{"compound": "interstitial H in a-InGaZnO4 cooled at a rate of 3 K ps⁻¹", "system": "model 4 (168 atoms/cell)", "method": "r²SCAN", "remark": "a learned potential made the glass; the activation energy is too high, to judge by measurements", "long-range diffusion barrier relative to the most stable site, q = +1 [eV]": 1.23}
{"compound": "interstitial H in amorphous In-Ga oxide (In:Ga = 1:1)", "system": "180-atom sample no. 4", "method": "HISS", "remark": "a learned potential made the glass; the activation energy is too high, to judge by measurements", "long-range diffusion barrier relative to the most stable site, q = +1 [eV]": 1.59}
{"compound": "hydrogen interstitial (H_i) in amorphous Ga2O3", "system": "model 8 (180 atoms/cell)", "method": "HISS", "remark": "a learned potential made the glass; the activation energy is too high, to judge by measurements; the highest saddle's energy is only estimated", "long-range diffusion barrier relative to the most stable site, q = +1 [eV]": 1.43}
{"compound": "hydrogen interstitial defect in a-Ga-Zn-O, Ga/Zn = 2/1", "system": "model 6 (168 atoms/cell)", "method": "r²SCAN", "remark": "a learned potential made the glass; the activation energy is too high, to judge by measurements", "long-range diffusion barrier relative to the most stable site, q = +1 [eV]": 1.35}
{"compound": "interstitial H in amorphous In-Ga oxide (In:Ga = 2:1)", "system": "180-atom sample no. 6", "method": "r²SCAN", "remark": "a learned potential made the glass; the activation energy is too high, to judge by measurements", "long-range diffusion barrier relative to the most stable site, q = +1 [eV]": 1.46}
{"compound": "interstitial H in amorphous In-Zn oxide (In:Zn = 1:5)", "system": "150-atom sample no. 5", "method": "HISS", "remark": "a learned potential made the glass; the activation energy is too high, to judge by measurements", "long-range diffusion barrier relative to the most stable site, q = +1 [eV]": 1.32}
{"compound": "oxygen vacancy in amorphous indium–gallium–zinc oxide (In:Ga:Zn atomic ratio 4:2:3)", "system": "model 6 (168 atoms/cell)", "method": "r²SCAN", "remark": "a learned potential made the glass; not checked against measurements; corrected for the glass's own relaxation", "long-range diffusion barrier relative to the most stable site, q = +2 [eV]": 1.34}
{"compound": "hydrogen interstitial defect in a-In-Zn-O, In/Zn = 1/1", "system": "model 1 (162 atoms/cell)", "method": "r²SCAN", "remark": "a learned potential made the glass; the activation energy is too high, to judge by measurements", "long-range diffusion barrier relative to the most stable site, q = +1 [eV]": 1.13}
{"compound": "interstitial H in amorphous In-Ga-Zn-O with an In:Ga:Zn atomic ratio of 4:1:1", "system": "model 6 (174 atoms/cell)", "method": "DD-PBE0", "remark": "a learned potential made the glass; the activation energy is too high, to judge by measurements", "long-range diffusion barrier relative to the most stable site, q = +1 [eV]": 1.75}
{"compound": "hydrogen interstitial defect in a-In-Ga-O, In/Ga = 1/2", "system": "model 3 (180 atoms/cell)", "method": "HSE06 (relaxed in HSE06)", "remark": "a learned potential made the glass; the activation energy is too high, to judge by measurements", "long-range diffusion barrier relative to the most stable site, q = +1 [eV]": 1.16}
{"compound": "oxygen vacancy in amorphous indium–gallium–zinc oxide (In:Ga:Zn atomic ratio 2:3:1)", "system": "model 8 (174 atoms/cell)", "method": "DD-PBE0", "remark": "a learned potential made the glass; not checked against measurements; corrected for the glass's own relaxation", "long-range diffusion barrier relative to the most stable site, q = +2 [eV]": 1.20}
{"compound": "interstitial H in amorphous In-Ga-Zn-O with an In:Ga:Zn atomic ratio of 2:1:3", "system": "model 2 (162 atoms/cell)", "method": "DD-PBE0", "remark": "a learned potential made the glass; the activation energy is too high, to judge by measurements", "long-range diffusion barrier relative to the most stable site, q = +1 [eV]": 1.23}